Simulation summary

Calculations on a Pd atom occupying a Rh lattice site (PdRh) in RhSi in No. 62 (chemical potentials bounded by the elemental phases or spontaneous vacancy formation, competing compounds not considered) with optB86b-vdW on r2SCAN geometries (remark: not checked against measurements) yield a solution energy (Rh-rich, Pd from bulk Pd) of 0.43 eV and a solution energy (Si-rich, Pd from bulk Pd) of -1.14 eV. With r2SCAN+rVV10 on r2SCAN geometries, we obtain for an Rh atom dissolved interstitially in amorphous In₂O₃ (defect charge +3, E_F at mid-gap, mean over cells (lowest-energy site in each)) (remark: not checked against measurements; a learned potential made the glass; charge or spin leaves the guest in some cells) a solution energy (against bulk Rh) of -1.74 eV and a solution energy (against a free Rh atom) of -7.52 eV. With RPBE on r2SCAN geometries, we obtain for a Pd atom occupying a Si lattice site (PdSi) in Ni₃Si in No. 221 (chemical potentials bounded by the elemental phases or spontaneous vacancy formation, competing compounds not considered) (remark: not checked against measurements) a solution energy (Ni-rich, Pd from bulk Pd) of 1.04 eV and a solution energy (Si-rich, Pd from bulk Pd) of 2.74 eV. Calculations on Rh on Ti's site in Ti5Si3 in P63/mcm (the lowest of the inequivalent sites) with PBEsol on r2SCAN geometries (remark: not checked against measurements) yield a solution energy (against bulk Rh and bulk Ti) of -0.01 eV. Calculations on a Zr atom occupying an Al lattice site (ZrAl) in AlSc in No. 221 with PBEsol on r2SCAN geometries (remark: not checked against measurements) yield a solution energy (against bulk Zr and bulk Al) of 0.72 eV. With optB86b-vdW on r2SCAN geometries, we obtain for Sc on Ti's site in Ti2AlC in P63/mmc (remark: not checked against measurements) a solution energy (against bulk Sc and bulk Ti) of 0.70 eV. Calculations on S in an interstitial position (Sᵢ) in O₂Ru in No. 136 (lowest-energy S interstitial, CN = 3 O, off-lattice displacement of host Ru, S referenced to gas-phase S₂) with r2SCAN+rVV10 on rescaled r2SCAN geometries (remark: not checked against measurements; run without spin, though r2SCAN would give the crystal moments) yield a solution energy (without zero-point energy) of 2.75 eV and a solution energy (with zero-point energy from r2SCAN) of 2.85 eV. With RPBE on r2SCAN geometries, we obtain for Ag in an interstitial position (Agᵢ) in Si₂Ti in No. 63 (remark: not checked against measurements) a solution energy (against bulk Ag) of 4.48 eV.